First-principles data

PdAg₂F (P6̄m2, No. 187) by r²SCAN -> states at the Fermi level per eV per atom of its element (Pd 4d) 0.82, states at the Fermi level per eV per atom of its element (Ag 4d) 0.031, states at the Fermi level per eV per atom of its element (F 2p) 0.033
Sr₂Pd₄SnSi₃ (P4̄m2, No. 115) by r²SCAN -> states at the Fermi level per eV per atom of its element (Sr 4d) 0.41, states at the Fermi level per eV per atom of its element (Pd 4d) 0.26, states at the Fermi level per eV per atom of its element (Sn 5s) 0.061, states at the Fermi level per eV per atom of its element (Sn 5p) 0.38, states at the Fermi level per eV per atom of its element (Si 3p) 0.53
NiInZrS₃ (P1̄, No. 2) by r²SCAN -> states at the Fermi level per eV per atom of its element (Ni 3d) 0.62, states at the Fermi level per eV per atom of its element (In 5s) 0.037, states at the Fermi level per eV per atom of its element (In 5p) 0.037, states at the Fermi level per eV per atom of its element (Zr 4d) 0.091, states at the Fermi level per eV per atom of its element (S 3p) 0.12
NpMn₂ (Fd3̄m, No. 227) by r²SCAN -> states at the Fermi level per eV per atom of its element (Np 6d) 0.33, states at the Fermi level per eV per atom of its element (Np 5f) 1.40, states at the Fermi level per eV per atom of its element (Mn 3d) 0.46
Ti₂PtAu (P4/mmm, No. 123) by r²SCAN -> states at the Fermi level per eV per atom of its element (Ti 3d) 1.00, states at the Fermi level per eV per atom of its element (Pt 5d) 0.29, states at the Fermi level per eV per atom of its element (Au 5d) 0.15
PdAg6Au12 (R-3) by r²SCAN -> states at the Fermi level per eV per atom of its element (Pd 4d) 0.31, states at the Fermi level per eV per atom of its element (Ag 4d) 0.045, states at the Fermi level per eV per atom of its element (Au 5d) 0.087
LaTaRu₂ (P4/mmm, No. 123) by r²SCAN -> states at the Fermi level per eV per atom of its element (La 5d) 0.83, states at the Fermi level per eV per atom of its element (La 4f) 0.15, states at the Fermi level per eV per atom of its element (Ta 5d) 0.60, states at the Fermi level per eV per atom of its element (Ru 4d) 0.54
ordered Ba₀.₇₅Sr₀.₂₅Au (Im3̄m, No. 229) by r²SCAN -> states at the Fermi level per eV per atom of its element (Ba 5d) 0.99, states at the Fermi level per eV per atom of its element (Sr 4d) 0.92, states at the Fermi level per eV per atom of its element (Au 5d) 0.053
Ca₄LaTe₅ (I4/mmm, No. 139) by r2SCAN+rVV10 -> states at the Fermi level per eV per atom of its element (Ca 3d) 0.12, states at the Fermi level per eV per atom of its element (La 5d) 1.01, states at the Fermi level per eV per atom of its element (La 4f) 0.15, states at the Fermi level per eV per atom of its element (Te 5s) 0.001, states at the Fermi level per eV per atom of its element (Te 5p) 0.025
MoCoP₂ (P6₃/mmc, No. 194) by r²SCAN -> states at the Fermi level per eV per atom of its element (Mo 4d) 0.52, states at the Fermi level per eV per atom of its element (Co 3d) 0.77, states at the Fermi level per eV per atom of its element (P 3p) 0.21
Y₆CuSe₃S₂ (C2/m, No. 12) by r²SCAN -> states at the Fermi level per eV per atom of its element (Y 4d) 0.52, states at the Fermi level per eV per atom of its element (Cu 3d) 0.072, states at the Fermi level per eV per atom of its element (Se 4p) 0.085, states at the Fermi level per eV per atom of its element (S 3p) 0.048
ScZr₂GaC (P4/mmm, No. 123) by r²SCAN -> states at the Fermi level per eV per atom of its element (Sc 3d) 0.49, states at the Fermi level per eV per atom of its element (Zr 4d) 0.74, states at the Fermi level per eV per atom of its element (Ga 4s) 0.001, states at the Fermi level per eV per atom of its element (Ga 4p) 0.020, states at the Fermi level per eV per atom of its element (C 2p) 0.054